LAK gives AlBPSb (space group R3m) an electron band mass of 0.33 m0.
TM predicts that Cd4Se3SnTe2 (space group R3m) has a N(E) within ~0.2 eV of E_F of 0.181 states/eV per atom.